Simulation summary

PBEsol predicts that AgCu3Zn4 (space group P4/mmm) has a volume of 13.1 Å³ per atom.
PBEsol predicts that Al$_5$P$_3$As$_2$ (space group C2, #5) has a calculated smallest direct gap of 1.755 eV.
PET-OMAD-S (machine-learned potential) gives CdHg3STe3 (space group Pmm2) (remark: without LO-TO splitting) a top optical phonon of 227 cm⁻¹.
rVV10 gives Ga$_8$Se$_5$S$_3$ (space group P3m1, #156) a mean electron mass of 0.11 electron masses.
HSE06 gives FeMoO4 (space group Cmcm) a net moment of 0.67 μB per atom.
vdW-DF-cx gives In$_2$O (space group R$\bar{3}$m, #166) (remark: doubtful: it includes the strain energy of another functional's geometry) an energy of formation of -0.75 eV per atom.
MACE-MPA-0 (machine-learned potential) predicts that Ni2GeO4 (space group Fd-3m) has a volume of 10.4 Å³ per atom.
r2SCAN predicts that CaLaIrAu (space group Amm2) (remark: doubtful: it includes the strain energy of another functional's geometry) has an energy of formation of -0.75 eV per atom.